## Si nitride Si-N bond cleavage by OH⁻ (SiF3-N(SiH3)2 cluster, aqueous phase), explicit solvation by 4 further H2O, 1 mol dm⁻³ etchant, by an associative mechanism
ωB97M-V/SMD//B3LYP-D4 results
remark: this method missed its lab check
ΔG of the reactant complex vs. separated reactants (25 °C): 31.4 kJ mol⁻¹
free energy of the second transition state (2 hydrogen transfers) with respect to the isolated reactants at 25 °C: 3.5 kJ mol⁻¹
ΔG(separated reactants → adduct Int2) at 25 °C: -83.9 kJ mol⁻¹
Gibbs energy ΔG at 25 °C of the third TS referenced to the separated reactants (Si–N bond rupture accompanied by 2 hydrogen transfers): -1.9 kJ mol⁻¹
Gibbs free energy change from the separated reactants to the product complex at 25 °C: -100.0 kJ mol⁻¹

## Si–C cleavage reaction of Si(OH)3-CH2Si(OH)3 (a cluster modeling SiC or SiCO) with HF in water, explicit solvation by 3 further H2O, 1 mol dm⁻³ etchant, by an associative mechanism
r²SCAN-D4/SMD//B3LYP-D4 results
remark: this method missed its lab check
ΔG of the reactant complex vs. separated reactants (25 °C): 9.8 kJ mol⁻¹
first transition-state free energy with respect to infinitely separated reactants (silicon–fluorine bond formation and hydrogen transfer, 25 °C): 62.8 kJ mol⁻¹
ΔG of the adduct intermediate with respect to the separate reactants at 25 °C: 49.3 kJ mol⁻¹
Gibbs free energy change from the separate reactants to transition state 2 (Si–C bond rupture with 3 H transfers) at 25 °C: 134.1 kJ mol⁻¹
Gibbs free energy change from the separated reactants to the product complex at 25 °C: -95.2 kJ mol⁻¹

## cleavage of the Si-O bond of Si(OH)3-OPO(OH)2, a phosphosilicate-glass cluster model, by H2O with the help of NH3, in aqueous solution, explicit solvation by 3 further H2O, 1 mol dm⁻³ etchant, by an associative mechanism
ωB97M-V/C-PCM//B3LYP-D4 results
remark: this method missed its lab check
ΔG of the reactant complex vs. separated reactants (25 °C): -54.8 kJ mol⁻¹
first transition-state free energy with respect to infinitely separated reactants (silicon–oxygen bond formation and hydrogen transfer, 25 °C): -10.4 kJ mol⁻¹
ΔG of the adduct intermediate with respect to the separate reactants at 25 °C: -18.7 kJ mol⁻¹
Gibbs free energy change from the separated reactants to the product complex at 25 °C: -50.1 kJ mol⁻¹

## Ge(OH)3-GeH3 + H2O + H3O⁺ in water, Ge-Ge bond cleavage by acid hydrolysis (cluster model of germanium), explicit solvation by 3 further H2O, 1 mol dm⁻³ etchant, by an associative mechanism
LC-ωPBE-D3(BJ)/SMD//B3LYP-D4 results
remark: this method missed its lab check; probably too high, as the hydronium must stay beside the bond
ΔG of the reactant complex vs. separated reactants (25 °C): 22.7 kJ mol⁻¹
first transition-state free energy with respect to infinitely separated reactants (germanium–oxygen bond formation and hydrogen transfer, 25 °C): 47.1 kJ mol⁻¹
Gibbs energy change from the separated reactants to the first intermediate (adduct) at 25 °C: 50.6 kJ mol⁻¹
TS2 free energy relative to the sum of the isolated reactants (Ge-Ge breaking, transfer of 2 H, T = 25 °C): 222.9 kJ mol⁻¹
Gibbs free energy change at 25 °C from the separated reactants to the second intermediate, with the bond broken and a new group bonded to the central atom: 221.1 kJ mol⁻¹
Gibbs free energy change from the separated reactants to the product complex at 25 °C: 42.1 kJ mol⁻¹

## cleavage of the Ge–Ge bond in the Ge cluster model GeH2(GeH3)-GeH3 by aqueous HF2⁻, 1 M etchant, +6 explicit H2O, direct reaction, no adduct formed
PBE0-D3(BJ)/SMD//B3LYP-D4 results
remark: this method missed its lab check
ΔG of the reactant complex vs. separated reactants (25 °C): 26.3 kJ mol⁻¹
Gibbs free energy change from the separated reactants to the bond-cleaved intermediate bearing a new group on the central atom at 25 °C: 147.9 kJ mol⁻¹
ΔG‡(TS2, H transfer) measured from the separated reactants at 25 °C: 152.2 kJ mol⁻¹
Gibbs free energy change from the separated reactants to the product complex at 25 °C: 53.2 kJ mol⁻¹

## H3O⁺-assisted cleavage of the Ge–Si bond by HF in water for the GeH(OH)2-SiH3 cluster model of SiGe, 3 additional explicit water molecules, 1 M preassociated etchant, associative pathway
r²SCAN-D4/SMD//B3LYP-D4 results
remark: this method missed its lab check
ΔG of the reactant complex vs. separated reactants (25 °C): 8.4 kJ mol⁻¹
free energy of TS1 with respect to the isolated reactants at 25 °C (Ge–F formation with 2 H transfers): 31.6 kJ mol⁻¹
ΔG of the adduct intermediate with respect to the separate reactants at 25 °C: 5.9 kJ mol⁻¹
free energy of the second transition state (Ge–Si bond breaking and 4 hydrogen transfers) with respect to the isolated reactants at 25 °C: 161.1 kJ mol⁻¹
Gibbs free energy change from the separated reactants to the product complex at 25 °C: -9.8 kJ mol⁻¹

## the aqueous cleavage of the Si-O bond of SiF3-OSi(OH)3 (a cluster model of SiO2) by acid hydrolysis with H3O⁺, no further explicit waters, etchant at 1 mol/L, associative path
ωB97M-V/C-PCM//B3LYP-D4 results
remark: this method missed its lab check; with so few waters the separated reactants lie too high, so the etchant seems too reactive
ΔG of the reactant complex vs. separated reactants (25 °C): 2.1 kJ mol⁻¹
first transition-state free energy with respect to infinitely separated reactants (silicon–oxygen bond formation and hydrogen transfer, 25 °C): 89.9 kJ mol⁻¹
ΔG of the adduct intermediate with respect to the separate reactants at 25 °C: 55.5 kJ mol⁻¹
relative Gibbs energy of TS2 (Si-O cleavage and H transfer, 25 °C, separated reactants = 0): 62.4 kJ mol⁻¹
Gibbs free energy change from the separated reactants to the product complex at 25 °C: 37.8 kJ mol⁻¹

## aqueous cleavage of the Ti-N bond of Ti(OOH)(OH)2-NHTi(OH)3 (a cluster model of titanium nitride in peroxide) by F⁻, pathway with the entering group first bound to the metal, at 1 M etchant with 3 more explicit waters
r²SCAN-D4/SMD//B3LYP-D4 results
remark: this method missed its lab check; includes the metal's uptake of water; the metal may hold too few waters; forms with a further bridge, which can be much lower, were left out
ΔG of the reactant complex vs. separated reactants (25 °C): 2.3 kJ mol⁻¹
Gibbs free energy of the first transition state (Ti-F bond formation) relative to the separated reactants at 25 °C: 19.8 kJ mol⁻¹
free energy at 25 °C of the intermediate with the bond unbroken and a new non-aqua ligand on the metal centre, relative to the isolated reactants: -17.0 kJ mol⁻¹
Gibbs energy of the Ti–N cleavage transition state (TS2) at 25 °C measured from the reactants at infinite separation: -12.4 kJ mol⁻¹
Gibbs free energy change from the separated reactants to the product complex at 25 °C: -116.2 kJ mol⁻¹

## Si–N bond cleavage in the silicon nitride cluster model Si(NH2)(OH)2-NH2 by two HF molecules in aqueous solution, 3 additional explicit water molecules, 1 M preassociated etchant, associative pathway
LC-ωPBE-D3(BJ)/SMD//B3LYP-D4 results
remark: this method missed its lab check
ΔG of the reactant complex vs. separated reactants (25 °C): -12.5 kJ mol⁻¹
Gibbs free energy of the first transition state (Si-F bond formation) relative to the separated reactants at 25 °C: 2.7 kJ mol⁻¹
Gibbs energy change from the separated reactants to the first intermediate (adduct) at 25 °C: -47.7 kJ mol⁻¹
free energy of the second transition state (2 hydrogen transfers) with respect to the isolated reactants at 25 °C: -42.0 kJ mol⁻¹
ΔG(separated reactants → adduct Int2) at 25 °C: -83.1 kJ mol⁻¹
free energy of the Si–F bond-forming transition state TS3 relative to the isolated reactants at 25 °C: -42.6 kJ mol⁻¹

## breaking of the Si-O bond in a cluster model of SiO2, Si(OSiH3)F2-OSiH3, on reaction with OH⁻ in the aqueous phase, explicit solvation by 6 further H2O, 1 mol dm⁻³ etchant, by an associative mechanism
ωB97M-V/SMD//B3LYP-D4 results
remark: this method missed its lab check
ΔG of the reactant complex vs. separated reactants (25 °C): 30.0 kJ mol⁻¹
first transition-state free energy with respect to infinitely separated reactants (silicon–oxygen bond formation and hydrogen transfer, 25 °C): 37.9 kJ mol⁻¹
Gibbs energy change from the separated reactants to the first intermediate (adduct) at 25 °C: -55.7 kJ mol⁻¹
Gibbs energy at 25 °C of the second transition state, where the silicon–oxygen bond forms, referenced to infinitely separated reactants: -15.6 kJ mol⁻¹
ΔG(separated reactants → adduct Int2) at 25 °C: -21.7 kJ mol⁻¹
G(TS3, 2 H transfers) − ΣG(isolated reactants) at 25 °C: 12.6 kJ mol⁻¹